crystal  symmetry  case  functional  result
LuMn$_{4}$Al$_{8}$  C2/m  -  r2SCAN  a 9.969 Å; unit-cell edge length b 8.704 Å; lattice parameter c 4.862 Å
SnGe$_{11}$  P31m  Sb$_\text{Ge}$ (site 3 of 5), on 1 of 66 sublattice sites  PBEsol  calculated HOMO-LUMO energy gap ΔE$_{HL}$ 0.000 eV
Zr$_{4}$AuAg(110)  P4/mmm  9.2 Å thick film  MS-B86bl  work function 3.56 eV
YPt2Cu2  I4/mmm  -  HSE12s  D(E) averaged from about 0.4 eV below to about 0.4 eV above E$_{F}$ 0.235 states/eV per atom
Hf2RuSi2  C2/m  neutral Hf vacancy (15-fold site), 30-atom cell, from the pure elements  PBEsol  formation energy 4.22 eV
VS$_{2}$ (vanadium disulfide)  P6$_{3}$mc  -  vdW-DF-C09  D(E) averaged from about 0.4 eV below to about 0.4 eV above E$_{F}$ 0.596 states/eV per atom
Zr$_{3}$NbN$_{3}$  Cmcm  -  HSE06  calculated bandgap energy 0.00 eV
Yb$_{2}$MnS$_{4}$ thiospinel  -  -  HSE06  D(E) averaged from about 0.4 eV below to about 0.4 eV above E$_{F}$ 0.004 states/eV per atom; largest atomic spin magnetic moment 4.157 Bohr magnetons